With r2SCAN+rVV10, we obtain for triclinic C6H16Cl2P2Sn (P-1) a main component V_zz of the EFG tensor at Sn of -22.4 ×10²¹ V/m² and an EFG asymmetry parameter η at the Sn site of 0.52.
Calculations on T-Mg3Mn2Al18 with r²SCAN yield a magnetisation μ_0M of 0.12 T and a spin polarisation at the Fermi level of -1 %.
Calculations on orthorhombic ScRu2Si (Cmcm) with r²SCAN yield a real part of the dielectric function at 633 nm of 3.5 and an optical dielectric constant (imaginary part, 633 nm) of 17.
Calculations on tetragonal CuAuSn (I4/mmm) with r²SCAN yield a Cu 3d partial density of states at the Fermi level per eV per Cu atom of 0.081, an Au 5d partial density of states at the Fermi level per eV per Au atom of 0.084, a Sn 5s partial density of states at the Fermi level per eV per Sn atom of 0.082 and a Sn 5p partial density of states at the Fermi level per eV per Sn atom of 0.42.
Calculations on Zr3NbN3 (Cmcm) with HSE06 yield a computed electronic band gap of 0.00 eV.
With HSE06, we obtain for rhombohedral Rb3CuS2 (R-3c) a computed direct band gap of 3.12 eV and a computed band gap with SOC of 3.08 eV.
With r²SCAN, we obtain for CaCo2Ga9 (P6/mmm) a mean Bader basin volume V_Bader of Ca of 15.8 Å³, a mean Bader basin volume V_Bader of Co of 13.2 Å³ and a mean Bader basin volume V_Bader of Ga of 17.6 Å³.
With r2SCAN+rVV10, we obtain for monoclinic Cs2Pr2PaSe6 (C2/m) a total magnetization excluding 4f moments of 1 μB per formula unit and a μ₀M (excl. 4f moments) of 0.029 T.
Calculations on monoclinic Ba4EuPd3O12 (C2/m) with r²SCAN yield an intraband plasma frequency of 0.27 eV, a √⟨v_F²⟩ of 0.71 ×10⁵ m/s, a λ × ρ_0 of 520 ×10⁻¹⁶ Ω m², a lowest plasma frequency ω_p of 0.18 eV, a maximum Drude plasma frequency of 0.38 eV and a ρλ along the most favorable axis of 301 ×10⁻¹⁶ Ω m².
Calculations on tetragonal Sc2CoCuC (P4/mmm) with r²SCAN yield a modulus of elasticity in shear of 74.3 GPa, an elastic modulus of 187 GPa, a Poisson ratio of 0.26, a volumetric mass density of 5.09 g/cc, a bulk modulus −V(∂P/∂V) of 126 GPa and an elastic anisotropy (universal index) of 1.2.
Calculations on tetragonal La2SnSb4 (P-4m2) with r2SCAN+rVV10 yield a main component V_zz of the EFG tensor at La of 6.02 ×10²¹ V/m², an EFG asymmetry parameter η at the La site of 0.05, a magnitude of the La quadrupole coupling constant of 30.0 MHz, a highest pure quadrupole resonance frequency of lanthanum of 6.42 MHz, a main component V_zz of the EFG tensor at Sn of -0.59 ×10²¹ V/m² and an EFG asymmetry parameter η at the Sn site of 0.00.
With r²SCAN, we obtain for tetragonal Nb2MoRh (P4/mmm) an imaginary part of the interband dielectric function at 3 eV of 21 and an imaginary part of the interband dielectric function at 5 eV of 15.
With r²SCAN, we obtain for monoclinic La3Zr2TaN6 (C2/m) a hyperbolic bandwidth of 0.00 eV and an average interband ε₂ between 800 and 2500 nm of 23.
Calculations on CaMgB12 (P4/mmm) with r²SCAN yield a VB1–VB2 splitting of 0.14 eV.
Calculations on rhombohedral Rb3AsF6 (R3) with r²SCAN yield an electron occupation of the 2p subshell per fluorine atom of 5.7 and a DOS-weighted average of E − E_VBM over occupied F 2p states of -3.06 eV.
With r2SCAN shifted to the HSE06 gap, we obtain for monoclinic AgSc(CO3)2 (C2/c) a b-axis refractive index at 589 nm of 1.82, a refractive index at 589 nm at 4° to the c axis of 1.84 and a refractive index at 589 nm for light polarized almost perpendicular to the bc plane of 1.92.